Simulation summary

[DFT-PBE] Au2GeO2 [C2/c]: calculated band gap = 0.83 eV
[DFT-r2SCAN] rhombohedral Zr4MoN5 [R-3m]: calculated band gap = 0.00 eV
[DFT-PBEsol] PbZnS2 [R3m]: calculated band gap = 0.62 eV
[DFT-HSE06] cubic CaSO4 [F-43m]: calculated band gap = 6.54 eV
[DFT-PBE] Nb5S8, sheet, +3.2% biaxial strain in its plane: calculated band gap = 0.00 eV
[PBE0@PBE] PbZnSe2 [P3m1]: calculated band gap = 1.89 eV
[DFT-r2SCAN] GaSe, sheet, -1% biaxial strain in its plane: calculated band gap = 2.72 eV
[DFT-PBEsol] tetragonal TbNi2B2C [I4/mmm]: calculated band gap = 0.00 eV
[PBE0@PBE] Sr3Hf2SnO9 [P-3m1]: calculated band gap = 6.80 eV
[DFT-r2SCAN] ordered Hf0.4Zr0.6S2, sheet, -2.4% biaxial strain in its plane: calculated band gap = 1.28 eV
[GLLB-SC] Ti4PdPt3Sn4 [P-43m], on the lattice of Ti4PdPt3Ge4: calculated band gap = 1.07 eV
[GLLB-SC] trigonal Cd3Hg3Be5ZnS12 [P31m], -4.5% biaxial strain in the (0001) plane: calculated band gap = 1.20 eV